First-principles data

Formula  Symmetry  System  Functional  Average volume per atom [Å³ per atom]
RhVTi  P2/c, monoclinic  at 20 GPa  HSE  13.1